Formula  Space group  Case  Functional  Remark  Result
HfSiO4  I41/amd  Y on Hf's site next to Y on Hf's site, charge 0, spin 1, about C2h symmetry, nucleus: O with 1 Si at 1.62 Å, 1 Hf at 2.10 Å and 1 Y at 2.33 Å, 2.88 Å from the atom with the most spin, mean of 4 alike  r2SCAN on HSE06 geometries  in a test radical the isotropic part was over 25% off the all-electron value  ¹⁷O hyperfine coupling (Axx + Ayy + Azz)/3 -2.20 MHz; ¹⁷O dipolar hyperfine coupling T (A∥ = a_iso + 2T) -2.81 MHz
pristine bixbyite-type In2O3(111)  -  F atom (bonded to 2 In of the surface; F-surface In 2.20 to 2.24 Å; one of 2 alike) of reacted NF3 (split into NO (with O from the slab, on O) and 3 × F (on In)), coverage 0.56 × 10¹⁴ cm⁻²  r2SCAN on r2SCAN+rVV10 geometries  other products may be lower  atoms-in-molecules (AIM) charge on F in the ground state -0.78 e; final-state partial charge on F from Bader analysis, including the charge of the core hole -0.03 e; adsorbate's uptake of Bader electrons in response to core ionisation (overstates the charge transfer) 0.24; initial-state F 1s CLS range over like atoms (max − min) 0.25 eV
RhCp(CO)2 adsorbed on Rh(211) precovered with 7.9 NH per nm²  -  lateral cell area: 1.78 nm²  rev-vdW-DF2  an adsorbate's ring lies on the surface, and has nearly left its metal  net QTAIM charge on the adsorbate -0.71 e; adsorbate-induced work function change 0.39 eV; upper end of the adsorbate's harmonic vibrational spectrum 3142 cm-1
Be-doped InAlP2 (P-4m2, 6.25% of Al sites substituted, 6.8×10²⁰ cm⁻³)  -  atomically ordered alloy, neutral dopants on a regular lattice, r2SCAN cell of the dopant-free crystal, SOC off  TASK on r2SCAN geometries  the same calculation in HSE06 missed its lab check  optical effective mass of the undoped host with the same number of holes in a jellium background 0.651 mₑ; unscreened plasma energy of the undoped host at the same hole concentration with a jellium background 1.20 eV